First-principles data

Ag3 Au1 Cu8 Sn4 [Cm], Li substituting for Ag (Li$_{Ag}$) (next to 1 Ag, 7 Cu and 4 Sn), sublattice concentration 1/6 by PBE → density of states within about 0.4 eV of the Fermi level 0.296 states/eV per atom
Ba2 O6 Pb1 Ti1 [P4mm], neutral Pb on the Ba site (Pb$_{Ba}$), 40-site supercell, all Δμ = 0 relative to the elemental phases by PBEsol (remark: doubtful: it includes the strain energy of another functional's geometry) → defect formation energy 4.11 eV
Zn2STe [P3m1], (11-20) surface, 4.0 Å film by PBEsol → electron affinity 2.95 eV
C1 Cl1 Ga1 [P-3m1], two-dimensional structure, 1 ML by LDA → energy of formation -0.19 eV per atom